Calculated properties

r²SCAN predicts that FeSb3Ti5 in P63/mcm has a gain of a spin spiral over the lowest collinear order of 0.0 meV per magnetic atom, a twist of the spin spiral of 0 ° per nm and an angle from collinear of the spiral's nearest spins that turn of 0.00 °.

r²SCAN+rVV10 predicts that NiIn2Te4 in P-3m1 has a gain of a spin spiral over the lowest collinear order of 1.2 meV per magnetic atom, a twist of the spin spiral of 570 ° per nm, a period of the spin spiral of 6 Å and an angle from collinear of the spiral's nearest spins that turn of 60 °.